{"formula": "an O vacancy near the interface of amorphous HfO2 on monolayer WS2", "case": "3.2 Å into the amorphous HfO2 from interface 1, at a site bonded to 3 Hf", "xc": "HSE06+D3(BJ)", "remark": "one site in one model; one charge is only metastable; this method missed its lab check", "vertical level above valence band of monolayer WS2 (charge 0 to +1) [eV]": 1.71, "relaxation energy after the vertical transition from charge 0 to +1 [eV]": 0.93, "mass-weighted structural difference between the equilibrium geometries in charge states +1 and 0 [amu^½ Å]": 4.0}